First-principles data

hafnium titanium tungsten arsenide (HfTi3W4As8) (space group No. 8); DFT-PBEsol; formation energy: -0.5 eV/atom
L12 Rh3Ta (space group No. 221); DFT-PBEsol; formation energy: -0.6 eV/atom
barium gallium germanide (Ba2Ga3Ge) (space group No. 191); DFT-HSE06; formation energy: -0.6 eV/atom
scandium indium selenide (ScInSe2) (space group No. 166); SevenNet-0 (machine-learned potential); formation energy: -1.2 eV/atom